First-principles data

| Compound | System | Theory | Remark | Result |
|---|---|---|---|---|
| atomic Mo adsorbed on Mo(321) | - | rev-vdW-DF2 | this method missed its lab check | E_form relative to bulk Mo 0.53 eV |
| fluorine interstitial in a-InGaZnO4 | site where it relaxes to a fluoride ion in charge state -1, d(F–Zn) = 1.96, 2.38 Å, d(F–In) = 2.11 Å, E_F = E_CBM, μ_F = ½E(F2) | r2SCAN meta-GGA | a learned potential made the glass; not checked against measurements; one site in one model | E_form, charge state -1 -3.01 eV |
| ScI2(ads) on the mixed Sc–Si termination of ScSi(010) (unit cell edges c < a < b) | - | RPBE//rev-vdW-DF2 | the same calculation in rev-vdW-DF2 missed its lab check | energy of formation from Sc(s), HI(g) and H2(g) -4.38 eV |
| AlH(acac)(ads) on Ir(111) | acac: acetylacetonate | r²SCAN+rVV10//rev-vdW-DF2 | the same calculation in rev-vdW-DF2 missed its lab check | formation energy referenced to solid Al and gas-phase CH4, H2O and H2 1.07 eV |